Nb$_{2}$CN in P$\bar{3}$m1, #164 by LAK -> cell volume per atom 11.2 Å³/atom